Compound  Symmetry  Method  Magnetization M [Bohr magnetons per atom]
Fe6PdPt  P4/mmm  PBEsol  2.07